First-principles data

gaseous MoCp(OMe), name: (cyclopentadienyl)(methoxo)molybdenum by ωB97M-V without VV10//ωB97X-D3(BJ) (remark: not checked against measurements) => mean static electronic polarizability 16.6 Å³
gaseous NiO(OH), name: hydroxooxonickel by ωB97M-V without VV10//ωB97X-D3(BJ) (remark: not checked against measurements) => mean static electronic polarizability 5.29 Å³
gaseous GeHMe3, name: trimethylgermane by ωB97M-V without VV10//ωB97X-D3(BJ) (remark: not checked against measurements) => mean static electronic polarizability 10.6 Å³
gaseous TeO(OH), name: hydroxooxotellurium by ωB97M-V without VV10//ωB97X-D3(BJ) (remark: not checked against measurements) => mean static electronic polarizability 6.69 Å³
gaseous SeMe(SH), name: methyl(sulfanyl)selenium by ωB97M-V without VV10//ωB97X-D3(BJ) (remark: not checked against measurements) => mean static electronic polarizability 9.64 Å³
gaseous GeMe2F, name: fluorodimethylgermanium by ωB97M-V without VV10//ωB97X-D3(BJ) (remark: not checked against measurements) => mean static electronic polarizability 8.90 Å³
gaseous Si(NMe2)(OEt), name: (dimethylamido)(ethoxo)silicon by ωB97M-V without VV10//ωB97X-D3(BJ) (remark: not checked against measurements) => mean static electronic polarizability 14.4 Å³
gaseous Ru(CNMe), name: (methyl isocyanide)ruthenium by ωB97M-V without VV10//ωB97X-D3(BJ) (remark: not checked against measurements) => mean static electronic polarizability 12.7 Å³
gaseous Ge(NHMe)4, name: tetrakis(methylamino)germane by ωB97M-V without VV10//ωB97X-D3(BJ) (remark: not checked against measurements) => mean static electronic polarizability 16.9 Å³
gaseous ScH2(OH), name: dihydrido(hydroxo)scandium by ωB97M-V without VV10//ωB97X-D3(BJ) (remark: not checked against measurements) => mean static electronic polarizability 6.91 Å³
gaseous VO(OH)3, name: trihydroxooxovanadium by ωB97M-V without VV10//ωB97X-D3(BJ) (remark: not checked against measurements) => mean static electronic polarizability 7.58 Å³
gaseous Ta(vinyl)Cl4, name: tetrachloro(vinyl)tantalum by ωB97M-V without VV10//ωB97X-D3(BJ) (remark: not checked against measurements) => mean static electronic polarizability 19.0 Å³